When the neutral Ba vacancy (VBa) in Ba<sub>2</sub>Pd<sub>6</sub>GeAs (space group R-3m, no. 166) (30-atom cell, from the pure elements) is calculated with PBEsol, the defect formation energy is 3.68 eV.
We ran HSE06+D3(BJ) on an atomically thin sheet of Sc<sub>3</sub>CF<sub>3</sub> (space group R-3, no. 148) (1 layer) and found that its density of states within about 0.2 eV of the Fermi level is 0.304 states/eV per atom.
We ran evGW0@PBEsol on Cl substituting for I in KHBrI (space group Pm) (1 in 8) and found that its calculated widest gap near the Fermi level is 6.297 eV and its calculated gap between filled and empty levels is 6.297 eV.
When the neutral Ni vacancy (VNi) in MgNi (space group P6<sub>3</sub>/mmc, no. 194) (36-atom cell) is calculated with HSE06, the density of states within about 0.4 eV of the Fermi level is 0.439 states/eV per atom.